Calculated properties

The (001) surface of defect chalcopyrite MnGa2Se4 (top layer half a plane of Ga, then 2 Se, from the bulk band edges) was studied in r²SCAN, where its ionization potential equals 5.84 eV.